Calculated properties

Formula	Symmetry	System	Functional	Remark	Result
adsorbed W cluster of 2 atoms on alpha-cristobalite SiO2 (101) having 4.9 Si-H sites per nm²	-	unreacted with the surface	HSE06+D3(BJ)//r2SCAN+rVV10	the same calculation in r2SCAN+rVV10 missed its lab check; rests on an intact structure that is metastable against reacting with the surface	total energy difference, heaped or upright configuration minus flat-lying configuration 0.02 eV
dissociation of adsorbed cyclo[CH(SiCl3)CHCHCHCH] into adsorbed Cp and SiCl3 on the Si-terminated HfSi(210) surface (lattice parameters b < c < a)	-	-	harmonic transition-state theory on RPBE//rev-vdW-DF2	the reactant is unbound in this method, so this means little	lg(k_fwd/s⁻¹) at 200 °C 5.9; lg(k_fwd/s⁻¹) at 300 °C 7.1; lg(k_fwd/s⁻¹) at 400 °C 7.9
non-crystalline Ga2O3	-	Ga atom (bonded to 4 O; 3.05 Å from the defect) at interstitial H (charge -1; as H on metal; nearest metals Ga at 1.6 Å, Ga at 2.3 Å, Ga at 3.0 Å, Ga at 3.1 Å and Ga at 3.2 Å)	r²SCAN	such values missed their lab check; a learned potential made the glass; usually not the lowest form at this charge	⁷¹Ga quadrupole coupling C_Q (eQV_zz/h) 20.8 MHz; quadrupolar asymmetry parameter η_Q 0.87
a-In–Ga–Zn–O with cation ratio In:Ga:Zn = 1:4:1	-	Ga atom (neighbours O at 1.81, 1.85, 1.86 and 1.89 Å; nearest metal In at 2.94 Å; 2.14 Å from the defect) at an O vacancy (charge +2; the missing O was bonded to 2 Ga and 1 Zn; nearest metals Ga at 2.1 Å, Ga at 2.4 Å, Ga at 2.8 Å, Ga at 3.0 Å and Zn at 3.2 Å)	LAK ΔSCF on r2SCAN geometries	not checked against measurements; a learned potential made the glass; without the cell's charged background, about 0.2 eV higher per unit of positive charge	XPS chemical shift ΔE_b of the Ga 2p level relative to its mean in the defect-free film 0.31 eV
monoclinic HfO2	P2_1/c	complex of a substitutional indium impurity at the hafnium site and a substitutional tantalum impurity at the hafnium site, charge 0, atom: Ta with 7 O at 1.93 to 2.22 Å, part of the defect	HSE06 ΔSCF on r2SCAN geometries	such values missed their lab check, which had only other elements; the frozen core may make Ta's shifts 10 to 20% too large	Ta 4f core-level shift with respect to Ta_Hf in the +1 charge state -0.33 eV
(111) face of bare silver	-	ordered monolayer of the phosphonic acid C11H23O3P (R-PO(OH)2 → RPO3H* + ½ H2, R = undec-10-enyl), 3.47 molecules per nm², 1 per cell	r2SCAN+rVV10 on rev-vdW-DF2 geometries	not checked against measurements	grafting energy per molecule from the vapour onto the ungrafted surface (favourable when negative) -2.17 eV; φ (uncoated substrate) 4.56 eV
solution-phase oxidation by HO2⁻ of the Ga–P linkage in Ga(OH)2(H2O)–PH2 (a cluster mimicking GaP, with water as solvent)	-	3 further explicit waters, etchant at 1 mol/L, multistep oxidation	r2SCAN-D4/SMD//B3LYP-D4	this method missed its lab check; includes the metal's uptake of water; the metal may hold too few waters	ΔG(TS1) relative to reactants at infinite separation, P-O forms, O-O breaks, 2 H transfers, 25 °C 5.0 kJ/mol; Gibbs energy of the intermediate relative to the separated reactants (with the bond whole and no new group other than water on the metal after the oxidant has split, 25 °C) -381.6 kJ/mol; Gibbs free energy of TS2 (Ga–P bond cleavage with 2 H transfers) relative to the separated reactants at 25 °C -341.1 kJ/mol
Ir(CH2CHCH2)3_ads → Ir(CH2CHCH2)2_ads + CH2CHCH2_ads on the Ir(111) slab (areal density of preadsorbed CH2CHCH2 = 3.1 nm⁻²)	-	1.61 nm² cell	harmonic transition-state theory on rev-vdW-DF2	this method missed its lab check on clean surfaces' barriers; may be too fast, as any rise to the separated fragments isn't counted	lg(k_fwd/s⁻¹) at 200 °C 8.4; lg(k_fwd/s⁻¹) at 300 °C 9.3; lg(k_fwd/s⁻¹) at 400 °C 9.9
wurtzite GaN	P63mc	Mn on Ga's site next to a vacancy of N, charge +3, spin 2, about Cs symmetry, nucleus: Mn with 3 N at 1.88 to 1.91 Å, part of the defect and with the most spin	r2SCAN on HSE06 geometries	transition-metal guests' couplings missed their lab check; the orbital term is left out, and may be large	⁵⁵Mn isotropic hyperfine coupling constant 107 MHz; A_aniso(⁵⁵Mn) (A∥ = A_iso + 2A_aniso) 16.7 MHz
reaction HCOOH* → HCO* + OH* on Mo(110) precovered with 1.1 PhMe per nm²	-	1.75 nm² cell	optB88-vdW//rev-vdW-DF2	the same calculation in rev-vdW-DF2 missed its lab check on clean surfaces' barriers	activation energy from the adsorbed reactant 0.31 eV; reverse reaction barrier with respect to separately adsorbed products 1.75 eV
amorphous In-Ga-Zn oxide (In:Ga:Zn = 2:1:3)	-	O atom (bonded to 1 In, 1 Ga and 2 Zn; 3.34 Å from the defect) at an O vacancy with two H 3.6 and 3.9 Å away (charge +2; as one H on metal and a hydroxyl; the missing O was bonded to 1 In and 3 Zn; the metals nearest to the vacant site are Zn at 1.7 Å, Zn at 2.2 Å, Zn at 2.2 Å, In at 2.5 Å and Zn at 3.0 Å)	r²SCAN	not checked against measurements; a learned potential made the glass; without the cell's charged background, about 0.2 eV higher per unit of positive charge; with the core hole its sign may differ	ΔE_B(O 1s, initial state) with respect to the pristine-film O average 0.25 eV; initial-state O 1s core-level binding energy shift relative to the same atom in the defect-free structure 0.04 eV
4H-polytype SiC(0001) with every topmost Si atom bearing one OH	-	ordered monolayer of the aminosilane C16H21NSi (O-H* + R-SiMe2(NMe2) → O-SiMe2R* + HNMe2, R = biphenyl-4-yl), 2.44 molecules per nm², 1 per cell	r2SCAN+rVV10 on rev-vdW-DF2 geometries	not checked against measurements; on the hexagonally stacked one of this polytype's two terraces	grafting energy per molecule from the vapour onto the ungrafted surface (favourable when negative) -0.46 eV
RuCp2 adsorbed on fluorinated bixbyite Y2O3(111), with 9.3 F per nm²	-	coverage 0.52 per nm², intact	rev-vdW-DF2//r2SCAN+rVV10	not checked against measurements; one of several forms of this termination	adsorption energy (negative if bound) -0.49 eV
the gas-phase dissociation CrCp(NH2)⁺ → Cr(NH2)⁺ + Cp	-	-	ωB97M-V//ωB97X-D3(BJ)	not checked against measurements	0 K dissociation energy 3.82 eV
amorphous oxide of Ga and Zn in the atomic ratio 1:2	-	O atom (bonded to 1 Ga and 3 Zn at 1.86 to 2.13 Å), defect-free, quenched sample 3	HSE06 on r2SCAN geometries	such values missed their lab check; a learned potential made the glass	NQCC C_Q for ¹⁷O 2.81 MHz
Si(100)(2×1) with two I atoms per dimer (one on each Si)	-	etch step (*Si)2(*SiI)SiI + H2O(g) + H2O(g) → (*Si)2(*SiI)Si(OH) + HI(g) + H2O(g) (H2O replacing I, with a second H2O as the proton's relay), 1.18 nm² cell	r2SCAN+rVV10	this method missed its lab check on barriers; a higher saddle may lie on the way; includes the strain of a crowded layer	activation energy E_a with respect to the adsorbed reactant state 1.02 eV; E_TS (relative to separated reactants) 0.39 eV
Si dangling bond (backed by two Si and one O) with added O near the interface of Al2O3 on Si(001)	-	0.6 Å into the Si from interface 2, the lower (001) face of Si against Al2O3	r²SCAN	one site in one model; shallow levels aren't counted; a lower structure may be missing; the passivant also bonds to other atoms	stable charge state throughout the Si band gap -1 e
Mn at the coincidence interface of Ir(111) with two sheets of graphene	-	substituting on the most open Ir site, one solute atom per 0.83 nm², matched at 13:16 surface cells, rotated by 13.9°, graphene strained by -0.5% and -0.5%	r2SCAN+rVV10	not checked against measurements; an idealized interface, with no sites tried inside the graphene	impurity segregation energy with respect to the substitutional position in bulk Ir (negative = attractive) -0.24 eV
Rh atom dissolved interstitially in amorphous CaMgSi2O6	-	charge +2, mean over cells' lowest sites	r²SCAN	a learned potential made the glass	atoms-in-molecules (AIM) charge on Rh 1.02 e; total magnetization 1 Bohr magnetons
C	Fd-3m	germanium–vacancy pair, charge +1, spin 1/2, about C2h symmetry, nucleus: C with 4 C at 1.53 to 1.54 Å, 4.46 Å from the atom with the most spin, mean of 4 alike	HSE	-	¹³C isotropic hyperfine parameter a_iso 3.26 MHz; axial component b of the carbon-13 hyperfine tensor (A∥ = a + 2b) 0.73 MHz; spin-up minus spin-down electron count in the atom's Voronoi cell 0.005 electrons; s-orbital spin population in the atom's PAW sphere 0.001 electrons; net p-electron spin within the atom's projector augmented-wave sphere 0.003 electrons
amorphous oxide of In and Zn in the atomic ratio 1:1	-	O atom (bonded to 3 In and 1 Zn; 2.93 Å from the defect) at an O vacancy holding two H (charge +2; as one H on metal and a hydroxyl; the missing O was bonded to 2 In and 2 Zn; nearest metals Zn at 1.9 Å, In at 2.1 Å, Zn at 2.6 Å, In at 3.0 Å and In at 3.6 Å)	r²SCAN	not checked against measurements; a learned potential made the glass; without the cell's charged background, about 0.2 eV higher per unit of positive charge; with the core hole its sign may differ	ΔE_B(O 1s, initial state) with respect to the pristine-film O average -0.03 eV; initial-state O 1s core-level binding energy shift relative to the same atom in the defect-free structure -0.01 eV
Ga at the Si site near the SiO2-on-GaN polar-face interfaces	-	2.0 Å into the amorphous SiO2 from interface 1, the Ga face, (0001), of GaN against SiO2, at a site bonded to 4 O	HSE	one site in one model; involves a charge at which the stack's own anions bond to each other; this method missed its lab check; includes rebonding	1D configuration coordinate offset ΔQ, charge states +1/0 4.7 amu^½ Å
thermal ALD of NbSi2 on Si-terminated NbSi2(10-12) from Nb(CH3O)5, then SiH2I2	-	doses: 10 Pa for 2 s then 100 Pa for 10 s, with 5 s purges	a mean-field microkinetic model on rev-vdW-DF2 (worse than guessing on published processes)	this model missed its lab check; growth from the precursor alone may be false; the model has no sink for the precursor's carbon, so any that stays limits growth; some by-products' volatility is assumed; saturation is unsure, as dense layers rebuild the surface; no growth of NbSi2, with solid SiO2 favoured; that may be false, as this functional puts deposition too far uphill	net number of Nb atoms deposited per unit area per cycle at 300 °C 0.00 atoms/nm²; net number of Si atoms deposited per unit area per cycle at 300 °C 0.00 atoms/nm²
gaseous AlCl2(OMe)	-	name: dichloro(methoxo)aluminium	binary-encounter-Bethe (BEB) theory on G0W0 levels//ωB97X-D3(BJ)	not checked against measurements	peak position of the electron-impact ionization cross section 72 eV
MgO	-	substitutional technetium impurity at the magnesium site, net spin 1 μB at charge 0 and 0 μB at charge -1	HSE	such energies were too low in their lab check	vertical emission energy for radiative electron capture at charge state 0 0.12 eV; vertical electron photoionization energy of the defect in charge state -1 2.50 eV; classical (Franck-Condon) emission energy for radiative hole capture at charge -1 4.04 eV; vertical absorption energy for exciting a valence band electron to the defect at charge 0 6.42 eV
SiOCN (amorphous, 11 at% H, model formula Si40O40N18C10H14)	-	reaction Si-N + HBr → Si-Br + H-N of one molecule with one Si-N bond, at one 1.74 Å bond picked as typical, with the attacked Si bonded to 3 O and 1 N, and the leaving N to 1 H and 2 Si at angles of 107° and 139° to the bond	r2SCAN+rVV10	barely checked against measurements; the glass is a bond-switching model; probably about 0.2 eV too low, to judge by coupled cluster on molecules; the attacked bond doesn't fully break	E(TS) − E(free molecule) − E(empty glass) 1.77 eV; reaction barrier measured from the molecule's most stable state beside the bond 2.24 eV
ferroelectric LiTaO3	R3c	substitutional gold impurity at the tantalum site	r2SCAN with HSE06 band edges	spin-orbit coupling matters here, and is left out; less sure for a partly filled d or f shell; a charge may not be stable; the host's gap is unsure	(3-/2-) level relative to the valence band maximum 3.54 eV; (3-/2-) level's depth below the conduction band minimum 1.90 eV; (4-/3-) level relative to the valence band maximum 3.61 eV; (4-/3-) level's depth below the conduction band minimum 1.83 eV
(0001)-oriented α-Al2O3 with a hydroxylated surface, 15.3 bridge-bonded OH per nm²	-	reaction O-Al(OiPr)2* + H2O → O-Al(OH)(OiPr)* + iPrOH (co-reactant's ligand exchange; following O-H* + Al(OiPr)3 → O-Al(OiPr)2* + iPrOH; the grafted Al is bonded to one O and two OH of the surface), 1.37 nm² cell	RPBE//r2SCAN+rVV10	r2SCAN+rVV10 missed its lab check on barriers	energy barrier measured from the adsorbed state 0.36 eV; TS energy vs. separated reactants 0.23 eV; activation energy of the reverse reaction starting from the adsorbed products 0.12 eV; overall activation energy, largest rise from any state to a later one, with desorption included 0.36 eV
IrAl	Pm-3m	substitutional gold impurity at the iridium site	optB86b-vdW on r2SCAN geometries	not checked against measurements	solution energy of Au relative to bulk Au and bulk Ir 2.06 eV
heavily cadmium-doped GaP (F-43m, 1.5×10²¹ dopant atoms/cm³ on 6.25% of the gallium sites)	-	periodic array of neutral dopants, at the undoped r2SCAN lattice, no spin-orbit coupling	HSE06 on r2SCAN geometries	this method missed its lab check	hole Drude effective mass 0.493 mₑ; Drude plasma frequency 2.08 eV
monoclinic ZrO2	P2_1/c	substitutional technetium impurity at the zirconium site, net spin 2 μB at charge -3 and 1 μB at charge -4, in a metastable form at charge -3	r²SCAN	one charge is never the lowest (negative U); the host also self-traps holes; such energies were too low in their lab check	classical (Franck-Condon) emission energy for radiative hole capture at charge -4 2.56 eV
a-In–Ga–Zn–O with cation ratio In:Ga:Zn = 5:1:6	-	O atom (bonded to 1 In and 2 Zn; to 1 In and 3 Zn without the defect; 2.79 Å from the defect) at an O vacancy (charge 0; the missing O was bonded to 2 In and 1 Ga; nearest metals In at 1.6 Å, Ga at 1.7 Å, In at 2.4 Å, Zn at 3.3 Å and In at 3.6 Å)	LAK on r2SCAN geometries	such values missed their lab check; a learned potential made the glass; it may ionize in a larger cell	NQCC C_Q for ¹⁷O 2.62 MHz